First-principles data

Within r²SCAN ΔSCF, an O atom (neighbours Zn at 1.88 Å (which has 3 O), Zn at 1.98 Å (4 O), Zn at 2.05 Å (4 O), Zn at 2.12 Å (4 O); 2.34 Å from the defect) at an O vacancy (charge +2; the missing O was bonded to 2 In and 2 Zn; nearest metals Zn at 2.2 Å, In at 2.3 Å, In at 2.4 Å, Zn at 2.5 Å and Zn at 3.4 Å) in amorphous InGaZnO₄ (remark: not checked against measurements; a learned potential made the glass; without the cell's charged background, about 0.2 eV higher per unit of positive charge) is found to have an EB(O 1s) − ⟨EB(O 1s, defect-free film)⟩ of 0.34 eV.